Computed values

1. silver gold sulfide (AgAuS) (P2_1/m, no. 11): r2SCANh theoretical band gap 0.90 eV